1. clean TiN(100) surface, Si atom (bonded to 3 H and N, and to N of the surface) of intact adsorbed SiH3(NiPr2), adsorption density 0.86 nm⁻²: RPBE ΔSCF on r2SCAN+rVV10 geometries (remark: its lab check passed, but had no case like this) core-level Si 2p3/2 binding energy (from the Fermi level, calibrated to one measured line) 101.55 eV
2. polar orthorhombic (Pca21) Hf0.5Zr0.5O2 with Ti on 6.25% of the cation sites, (111) film at +3% biaxial strain, one quasi-random Hf15Zr15Ti2O64 cell: r2SCAN+rVV10 volume per cation site 34.42 Å³, mean polar displacement of the anions from their fluorite sites 0.210 Å, mean in-plane stress (positive if tensile) 6.6 GPa